Calculated properties

crystal, system, functional, remark, result
amorphous In-Ga oxide (In:Ga = 1:2), "O atom (bonded to 2 In and 2 Ga; 3.53 Å from the defect) at interstitial H (charge +1; as a hydroxyl; nearest metals Ga at 2.3 Å, In at 2.5 Å, Ga at 2.7 Å, Ga at 2.8 Å and In at 3.1 Å)", HSE06 on r2SCAN geometries, such values missed their lab check; a learned potential made the glass, C_Q(¹⁷O) -2.88 MHz
the gas-phase reaction Co(SiCl3)(CO)4 → Co(SiCl3)(CO)3 + CO, -, ωB97M(2)//PBE0-D3(BJ), this method missed its lab check; a ground state's spin is unsure, BDE at 298 K 183.0 kJ mol⁻¹